Simulation summary

Calculations on Mo2NZr (P4/nmm, tetragonal) with DFT (PBEsol) yield a bulk modulus of 262 GPa.
Calculations on AlAs4AuGa2 (I-42m, tetragonal) with GFN1-xTB (tight binding) yield a bulk modulus of 59 GPa.
Calculations on Ra2LaFeO6 (Fm-3m) with DFT (PBEsol) (remark: not the ground state) yield a bulk modulus of 136 GPa.
With DFT (PBEsol), we obtain for AlCMn4 (I422, tetragonal) a bulk modulus of 270 GPa.
With DFT (PBEsol), we obtain for Fe6GeZn (P4/mmm, tetragonal) a bulk modulus of 190 GPa.
With PET-OMat-S (machine-learned potential), we obtain for CaPb2MoO6 (C2/m) a bulk modulus of 97 GPa.
Calculations on HfNb2C3 (P-3m1) with MACE-MPA-0 (machine-learned potential) yield a bulk modulus of 299 GPa.
Calculations on CuLiO4Sr2 (P4/mmm, tetragonal) with DFT (PBEsol) yield a bulk modulus of 101 GPa.
Calculations on In2IBr (P-1) with r2SCAN+D3(BJ) (remark: doubtful: it relaxed to a cell whose proportions differ from the given one's by over 8%) yield a bulk modulus of 14 GPa.
Calculations on AcNa2Te4Y (P2/m, monoclinic) with PET-OMat-S (machine-learned potential) yield a bulk modulus of 26 GPa.
Calculations on Ti2WCu (P4/mmm) with EAM (force field) (remark: doubtful: it relaxed to a cell whose proportions differ from the given one's by over 8%) yield a bulk modulus of 159 GPa.
Calculations on Li2NaO9 (Imm2, orthorhombic) with DFT (PBEsol) yield a bulk modulus of 38 GPa.
Calculations on BrCClN2Sr2 (Cm, monoclinic) with DFT (PBEsol) yield a bulk modulus of 44 GPa.
With DFT (PBEsol), we obtain for MgCdGe2P4 (I-4) a bulk modulus of 71 GPa.
Calculations on BiH2Sr2 (I4/mmm, tetragonal) with SevenNet-0 (machine-learned potential) (remark: doubtful: it relaxed to a cell whose proportions differ from the given one's by over 8%) yield a bulk modulus of 33 GPa.
Calculations on NbO4P (I4_1/a, tetragonal) with SevenNet-0 (machine-learned potential) yield a bulk modulus of 110 GPa.
With MACE-MPA-0 (machine-learned potential), we obtain for MnPd3O6 (Cmmm) a bulk modulus of 165 GPa.
Calculations on Ba2Br6KTl (R3, rhombohedral) with rev-vdW-DF2 yield a bulk modulus of 14 GPa.
Calculations on ordered Sr0.75Ca0.25Cl2 (I4/mmm, tetragonal) with SevenNet-0 (machine-learned potential) yield a bulk modulus of 36 GPa.
With DFT (PBEsol), we obtain for Y3LiAl3Ge2 (P-62m) a bulk modulus of 79 GPa.
With DFT (PBEsol), we obtain for KNa2RbAg2Bi2 (Pm) a bulk modulus of 19 GPa.
With DFT (PBEsol), we obtain for LaYCu2O2Te2 (P4mm) a bulk modulus of 79 GPa.
With DFT (PBEsol), we obtain for CsRbLi2Te2 (P4mm) a bulk modulus of 18 GPa.
Calculations on ordered Mg0.25Zn0.75Se0.25Te0.75 (R3m, rhombohedral) with PET-MAD-S 1.6+D3(BJ) (machine-learned potential) yield a bulk modulus of 49 GPa.